Calculated properties

When a bilayer with W0.25Mo0.75Se2 on top of PtTeS is calculated with r²SCAN+rVV10 with HSE06 band edges, the electron barrier from the lower sheet into the upper is 1.36 eV.

When Sb2Te(0001) (P-3m1) on top of Si3N4(10-10) (P63/m) is calculated with r²SCAN+rVV10 (remark: this method failed a lab check: work of separation), the work of separation is 1.07 J/m².

When a V5Si3 contact on SiGe(001) is calculated with r²SCAN, the interface energy is 1.71 J/m².

When Mo(110) (Im-3m) on top of Gd3NbO7(100) (Cmcm) is calculated with r²SCAN+rVV10 (remark: this method failed a lab check: work of separation), the work of separation is 1.53 J/m².